Simulation summary

compound, system, method, remark, result
freestanding ZnO thin film with (0001) orientation and 6 cation layers derived from the wurtzite structure (P63mc), "2×2 lateral cell of 36 Å², positive face decorated with NH2⁻ and negative face with H⁺, 1 per face per cell", LDA on r2SCAN+rVV10 geometries, "not checked against measurements; unsure, as the film's gap is nearly or fully closed in r2SCAN+rVV10; includes the effect of the field from its faces' net charge", "excess energy per surface area (mean of both faces, relative to the crystal and free NH3 at 0 K) 0.979 J/m²; energy relative to the bulk wurtzite (P63mc) phase and free NH3 at 0 K 184.1 meV per cation"
isolated slab with 8 metal-atom layers built from bulk ferroelectric Pca21 Hf0.5Zr0.5O2 in the (101) orientation, "polar c axis, layer-by-layer Hf/Zr ordering, 3 adsorbed HF per face per 37 Å² surface unit cell", r2SCAN+rVV10, not checked against measurements; includes the effect of the field from its faces' net charge; it may have no barrier to the lower form; only metastable, "excess energy per surface area (mean of both faces, relative to the crystal and free HF at 0 K) -0.611 J/m²; energy relative to the bulk monoclinic (P21/c) phase and free HF at 0 K -136.8 meV per cation; energy above the lowest structure found for this film 100 meV per cation"
isolated slab with 8 metal-atom layers built from bulk ferroelectric Pca21 ZrO2 in the (101) orientation, "pristine surfaces, polar along [001], lateral lattice parameters relaxed, initial cell areas, faces identified by the initial polarization", HSE06 on r2SCAN+rVV10 geometries, "not checked against measurements; the film left that phase as it relaxed, and what it became depends on the search", "excess energy per surface area (mean of both faces, relative to the crystal) 1.519 J/m²; vacuum level at the polarization's positive face minus that at its negative face 0.00 eV"
isolated slab with 8 metal-atom layers built from bulk ferroelectric Pca21 HfO2 in the (101) orientation, "polar axis ∥ c, double-sided HF adsorption at 3 per 36 Å² per face", r2SCAN on r2SCAN+rVV10 geometries, not checked against measurements; includes the effect of the field from its faces' net charge; it may have no barrier to the lower form; only metastable, "excess energy per surface area (mean of both faces, relative to the crystal and free HF at 0 K) -0.688 J/m²; energy relative to the bulk monoclinic (P21/c) phase and free HF at 0 K -133.7 meV per cation"
"freestanding (110)-oriented film of rocksalt GaN (Fm-3m, 16 cation layers thick)", bare surfaces, one-shot HSE06 on r2SCAN+rVV10 orbitals and geometries, not checked against measurements; the film's outer layers changed phase, "excess energy per surface area (mean of both faces, relative to the crystal) 0.463 J/m²; energy relative to the bulk wurtzite (P63mc) phase 1017.1 meV per cation"